[B3LYP-D4/C-PCM with 12 explicit outer waters] aqueous [Sn(C2O4)2]²⁻ ion, seesaw, singlet, ligand bound by 4 carboxyl O; ligand, in any protonation state: oxalate: mean length of the Sn–O bonds to the ligand's carboxyl donors = 2.291 Å, number of hydrogen bonds donated to outer-sphere water molecules = 0.00, H-bond count with outer waters (solute as acceptor) = 8